Formula, Symmetry, System, Functional, Computed band-gap energy [eV]
Ge6SiO8, P6_3mc, -, HSE06, 3.7
Cd2ZnTe3, Cc, start: r²SCAN, GW (G0W0 from r2SCAN), 2.0
Ti5C4N, R-3m, -, r2SCAN, 0.0
LaMnSb3, Pbcm, -, r2SCAN+rVV10, 0.0
Zr2ON2, C2/m, -, HSE06, 2.9
Y3O, R-3c, -, r2SCAN, 0.0
Ba4SrAu2O8, I4/mmm, -, r2SCAN, 1.6
Mg2SnSiAs4, I-4, -, r2SCAN+rVV10, 1.6